Calculations on an ultrathin sheet of Bi1 Ge1 Sb1 Te4 (both in-plane lattice constants changed by +2%) with LDA (remark: doubtful) yield a conduction band minimum below the vacuum level of 5.53 eV.
Calculations on cuprite-type argentous oxide with PBE yield a lowest q = 0 optical phonon frequency ν$_{opt}$ (minus sign if imaginary) of 36.92 1/cm.
Calculations on a freestanding sheet of chromium trichloride (at the lattice parameters of CrBr$_{3}$) with PBEsol yield an ionization potential (IP) of 6.63 eV.
With r²SCAN, we obtain for platinum zinc silicide (PtZnSi) (F$\bar{4}$3m, #216) (at the lattice parameters of PtCdSi) a calculated bandgap of 0.00 eV.
Calculations on CoNiC2 (P4/mmm) with PBE (remark: doubtful: it includes the strain energy of another functional's geometry) yield a formation energy per atom of 1.27 eV per atom.
With PBEsol, we obtain for magnesium titanium hafnium oxide (Mg$_{2}$TiHfO$_{6}$) (R3, #146) a calculated density of 5.702 g/cm³, a mean nearest-neighbor separation of 1.968 Å, a lattice parameter a of 5.181 Å, a lattice parameter c of 13.94 Å and an average of the 6 shortest interatomic distances from the Hf site of 2.087 Å.
With PBE, we obtain for Ti$_{7}$CN$_{6}$ (R$\bar{3}$m, #166) a DOS near E$_{F}$ (about ±0.4 eV) of 0.403 states/eV per atom.
In the lab, CdTe (phase not stated) shows a density of 5.87 g/cm³ (4 K). With PBEsol, we obtain for cadmium(II) telluride (P6$_{4}$22, #181) a calculated density of 6.563 g/cm³, a mean nearest-neighbor separation of 2.837 Å, a lattice parameter a of 4.526 Å, a lattice parameter c of 10.27 Å and an average of the 2 shortest interatomic distances from the Cd site of 2.837 Å.